First-principles data

hydroxylated (0001) surface of α-quartz SiO2 with 9.7 geminal Si-OH groups per nm², etch step (*O)SiF3 + H(g) → *O• + SiHF3(g) (H• breaking the last Si-O back bond, from the Si side; once the site has reacted with 1 HF), 1.44 nm² cell; r²SCAN+rVV10 (remark: charges from the smooth valence density); QTAIM charge of the reacting O atom in the transition state -0.97 e; QTAIM charge of the reacting Si atom in the transition state 3.13 e; QTAIM charge of the reacting H atom in the transition state -0.59 e